Computed values

When interstitial hydrogen near the interface of SiO₂ with Si₀.₇₅Ge₀.₂₅(110) pseudomorphically strained to Si (0.1 Å inside the Si₀.₇₅Ge₀.₂₅ from interface no. 2, bonded to 2 Si for the +1 charge state, to 1 Si for the -1 charge state) is calculated with TASK (remark: one site in one model; a metastable level in HSE06; its depth differs with its charge; the same calculation in HSE06 missed its lab check), the transition level above valence band of Si0.75Ge0.25 (+1/0) is 0.47 eV. When a Si dangling bond (backed by one Ge, one O and one Si) with Sb in place of the Si near the interface of HfO2/SiO2 on Si0.75Ge0.25(001) strained to Si (Si₀.₇₅Ge₀.₂₅ side, 0.6 Å from interface 1, i.e. the upper (001) face of Si₀.₇₅Ge₀.₂₅ meeting SiO₂) is calculated with TASK (remark: one site in one model; one charge is only metastable; the same calculation in HSE06 missed its lab check), the transition level above valence band of Si0.75Ge0.25 (0/-1) is 0.89 eV, the transition level above valence band of Si0.75Ge0.25 (0/-2) is 1.00 eV and the transition level above valence band of Si0.75Ge0.25 (-1/-2) is 1.11 eV.